Computed values

Formula, Case, Theory, Remark, Result
α-cristobalite SiO2(101) surface with 4.9 single silanols/nm², "etch step (*O)3SiF + CF4(g) → (*O)2SiF2 + *OCF3 (CF4 breaking the Si-O back bond), 1.63 nm² slab model", r²SCAN+rVV10, charges from the smooth valence density, total Bader charge of the atoms that came from the gas (at the transition state) -0.08 e; total Bader charge of the atoms that came from the gas (with the products adsorbed) -0.28 e
clean MgO(100), "etch step HCl(g) → Cl (on 1 Mg) + H (on 1 O) (HCl splitting its H-Cl bond, starting over Mg and O), 1.41 nm² slab model", r²SCAN+rVV10, charges from the smooth valence density, total Bader charge of the atoms that came from the gas (with the products adsorbed) -0.20 e